Calculated properties

rVV10 predicts that Te2As2S (R-3m) (remark: doubtful) has a hole effective mass (harmonic mean over directions) of 0.275 m_e.